First-principles data

| compound | space group | system | functional | remark | result |
|---|---|---|---|---|---|
| H abstraction from H2O* forming OH* and H* on Ru(0001) functionalized with 2.5 acac per nm² | - | 1.59 nm² cell, acac: acetylacetonate | harmonic transition-state theory on RPBE//rev-vdW-DF2 | any barrier to entering the layer is left out | log10 of the reaction probability per collision from the gas (300 °C, if the layer doesn't block it) -7.9 |
| β-Si3N4(0001) with 6.0 × 10^14 cm⁻² NH2 and 6.0 × 10^14 cm⁻² NH | - | etch step (*N)2(*NH)Si(NH2) + HF(g) + HF(g) → (*N)(*NH)SiF(NH2) + *NH + HF(g) (HF breaking the Si-N back bond (to *N), with a second HF as the proton's relay), A = 1.50 nm² per surface cell | transition-state theory on RPBE//r²SCAN+rVV10 | r2SCAN+rVV10 missed its lab check on barriers; a higher saddle may lie on the way; the products lie above the transition state; the saddle covers only a later part of the step | log10 of the rate constant of crossing the barrier in s⁻¹ (from the adsorbed state, 25 °C) -25.0; log10 of the rate constant of crossing the barrier in s⁻¹ (from the adsorbed state, 250 °C) -8.9; log10 of the rate constant of crossing the barrier in s⁻¹ (from the adsorbed state, 600 °C) -0.3 |
| alpha-Al2O3 | R-3c | C on O's site next to Ga on Al's site, charge -1, spin 1/2, about C1 symmetry, nucleus: Al with 5 O at 1.85 to 2.10 Å and 1 C at 1.98 Å, 1.98 Å from the atom with the most spin | hybrid DFT (HSE06) | - | quadrupole coupling eQVzz/h of ²⁷Al -11.1 MHz; field-gradient asymmetry η 0.05; net spin on the atom (in its Voronoi cell) 0.027 electrons; net s spin on the atom (in its PAW sphere) 0.005 electrons; net p spin on the atom (in its PAW sphere) 0.008 electrons; net d spin on the atom (in its PAW sphere) 0.006 electrons |
| amorphous indium-zinc oxide (1:3 In:Zn) | - | O atom (bonded to 1 In and 3 Zn; 3.01 Å from the defect) at interstitial H (charge -1; as a hydroxyl; nearest metals Zn at 2.4 Å, Zn at 2.9 Å, In at 2.9 Å, Zn at 2.9 Å and In at 3.0 Å) | DFT (r2SCAN) | such values missed their lab check; a learned potential made the glass; it may ionize in a larger cell; metals trap two of the electrons, and in HSE06 such forms are almost never as stable as charge +1; includes a lasting rearrangement of the glass | quadrupole coupling C_Q of ¹⁷O -2.66 MHz; field-gradient asymmetry η 0.38 |
| a Ga vacancy near the interface of Al2O3 on As-terminated In0.5Ga0.5As(001) | - | 8.3 Å into the In0.5Ga0.5As from interface 1, the upper As-terminated (001) face of In0.5Ga0.5As against Al2O3, at a site bonded to 4 As | TASK | one site in one model; a metastable level in HSE06; not converged with the cell's size; the same calculation in HSE06 missed its lab check | transition level above valence band of In0.5Ga0.5As (-2/-3) 0.46 eV |
| BSG (Si30B8O72, B:Si = 4:15) | - | reaction Si-O + NH3 → Si-NH2 + H-O of one molecule with one Si-O bond, at one 1.63 Å bond picked for a low transition state and for a low product, with the attacked Si bonded to 4 O, and the leaving O to 1 B and 1 Si at an angle of 137° to the bond | r²SCAN+rVV10 | barely checked against measurements; the glass is a bond-switching model; probably about 0.2 eV too low, to judge by coupled cluster on molecules | transition-state energy (relative to the free gas and the empty glass) 0.27 eV; activation barrier (from the molecule's lowest state beside the bond) 0.58 eV |
| non-crystalline In–Ga–Zn oxide with [In]:[Ga]:[Zn] = 1:1:4 | - | O atom (bonded to 1 In, 1 Ga and 1 Zn; to 1 In, 1 Ga and 2 Zn without the defect; 2.10 Å from the defect) at an O vacancy with one H 3.8 Å away (charge -1; as H on metal; the missing O was bonded to 1 In, 1 Ga and 2 Zn; the metals nearest to the vacant site are Zn at 1.6 Å, In at 1.6 Å, Zn at 2.1 Å, Zn at 2.4 Å and Ga at 2.9 Å) | DFT (r2SCAN) | such values missed their lab check; a learned potential made the glass; it may ionize in a larger cell; metals trap two of the electrons, and in HSE06 such forms are almost never as stable as charge +1 | quadrupole coupling C_Q of ¹⁷O 3.41 MHz; field-gradient asymmetry η 0.72 |
| gas-phase reaction RhCl3 + PH3 → Rh(PH2)Cl2 + HCl | - | - | ωB97X-D3(BJ) | - | H-P distance (reacting bond in the second reactant) 1.42 Å; H-P Mayer bond order (reacting bond in the second reactant) 0.98 |
| Pca2_1 HfO2 (100) slab in vacuum (6 cation layers) | - | Ps ∥ c, clean 1×2 surface supercell, 1 Ta_Hf and 1 N_O per 51 Å² cell, placed in cation layer 2 | PBEsol on r²SCAN+rVV10 geometries | not checked against measurements; the doped film is only metastable | solution energy (taking up monoclinic TaON and giving off monoclinic HfO2) 0.393 eV per Ta; change on doping in the vacuum-level step (face near the dopants minus far face) -0.12 eV |
| the gas-phase protolysis Hf(CH3O)4 + N2H4 → Hf(NH2NH)(CH3O)3 + CH3OH | - | - | transition-state theory with Eckart tunneling on PW6B95-D3(BJ)//ωB97X-D3(BJ) | the same calculation in ωB97M-V missed its lab check on rates | log10 of the rate constant in cm³ molecule⁻¹ s⁻¹ (100 °C, high-pressure limit) -16.6; log10 of the rate constant in cm³ molecule⁻¹ s⁻¹ (200 °C, high-pressure limit) -16.1; log10 of the rate constant in cm³ molecule⁻¹ s⁻¹ (300 °C, high-pressure limit) -15.6; log10 of the rate constant in cm³ molecule⁻¹ s⁻¹ (400 °C, high-pressure limit) -15.3 |
| Ru/Co(2 ML)/Rh(111) (single adatom, pseudomorphic film) | - | - | RPBE | not checked against measurements; it's partly embedded in the top layer; functionals disagree on its spin; the added element's arrangement is assumed | hopping diffusion barrier in the easiest direction 0.251 eV; barrier for exchange with a surface atom 0.506 eV |
| elemental silver | Fm-3m | Ni at a substitutional site | DFT (r2SCAN) | - | Bader charge of Ni 0.06 e; magnetic moment of Ni 0 μB; relaxation volume -7.3 Å³; shortest Ni-Ag distance 2.84 Å |
| reaction Zr(CH3)2Cp2* → Zr(CH3)Cp2* + CH3* on Al-terminated D023-ZrAl3(110) | - | - | harmonic transition-state theory on r²SCAN+rVV10//rev-vdW-DF2 | the same calculation in rev-vdW-DF2 missed its lab check on barriers; the barrier may be too low, as DFT didn't follow the whole path; the barrier may be far too high, as the path may not begin at the reactant's lowest pose | log10 of the forward rate constant in s⁻¹ (200 °C) 7.4; log10 of the forward rate constant in s⁻¹ (300 °C) 8.5; log10 of the forward rate constant in s⁻¹ (400 °C) 9.2; log10 of the backward rate constant in s⁻¹ (300 °C, per site at unit coverages) 1.9; log10 of the reaction probability per collision from the gas (300 °C) -2.8 |
| parallel bilayer of Bi2Te3 sliding from AbCaB CaBcA to AbCaB AbCaB stacking | - | stacking sequence read from the bottom up, capital letters denote anions | rev-vdW-DF2 | not checked against measurements | lattice constant (fixed at the lone layer's) 4.378 Å |
| tungsten carbide | P-6m2 | vacancy-assisted Ti migration, substitutional on the W site, paired with V_W | DFT (r2SCAN) | this method missed its lab check; may not be converged with the cell's size | activation energy of diffusion at a fixed vacancy concentration 3.46 eV |
| adlayer of NH on Al/Cu-terminated θ-CuAl2(101) | - | lateral cell area: 1.41 nm² | RPBE//rev-vdW-DF2 | not checked against measurements; lies above a mixture of thinner and denser layers in rev-vdW-DF2 | mean formation energy per adsorbate (2.1 per nm², against NH3(g) and H2(g)) -0.28 eV |